Simulation summary

We ran LDA on BiSbS$_{2}$I$_{2}$ (Pmn2$_{1}$, #31) (+1.5% uniaxial deformation along [100]) and found that its strain energy is 0.874 meV per atom and its axial stress under uniaxial loading (tensile positive) is 0.665 GPa.